The C_{Si}–N_{O} complex in quartz (silica) (space group P3_221) (charge -1, C1 symmetry, local vibrational mode: the 4th highest of 4, mostly of atoms other than the defect's N and C, in a phonon gap) was studied in DFT (r2SCAN) (remark: its lab check passed, but had no case like this; the structure may be metastable in r2SCAN), where its harmonic wavenumber equals 955 cm-1 and its harmonic wavenumber (¹³C in place of ¹²C at the defect's C) equals 953 cm-1.
Within DFT (PBEsol), the band of the Si-Cl stretch of Cl bonded to Si (mixed with the motion of the slab's own bonds; one mode per cell) at the reacting site before the step Cl* + H* → HCl(g) (at the two atoms of one dimer (Si-Cl and Si-H)) on otherwise adsorbate-free Si(001)(2×1) (2.4 nm² per periodic cell) is found to have a harmonic wavenumber of 509 cm-1.
Within DFT (PBEsol), the band of the antisymmetric C-H stretch of CH3 bonded to N (mixed with the symmetric C-H stretch of CH3 bonded to C; the lower in wavenumber of 2 such; 2 modes per cell) at the reacting site after the step Hf(NEtMe)4 → Hf(NEtMe)3* + NEtMe* on bare (0001) surface of β-Si3N4 (1.5 nm² per periodic cell) (remark: such values missed their lab check in r2SCAN+rVV10; the product may have lower forms) is found to have a harmonic wavenumber (intensity-weighted mean) of 2934 cm-1.